DFT results

DFT (PBEsol) gives cubic Mn-Ga compound MnGa$_{4}$ (Im$\bar{3}$m) a net spin moment of 0.00 μB/atom.
DFT (r2SCAN) gives rhombohedral silver nickel chromium oxide Ag$_{2}$NiCr$_{3}$O$_{8}$ (R$\bar{3}$m) a net spin moment of 0.57 μB/atom.
DFT (PBE) predicts that rhombohedral NiMnPtPdCo$_{2}$Fe$_{2}$ (R3m) (under an applied pressure of 3 GPa) has a net spin moment of 1.73 μB/atom.
DFT (PBEsol) gives NaLiFe2F6 (Amm2) (-0.5% uniaxial strain along [100]) a net spin moment of 0.80 μB/atom.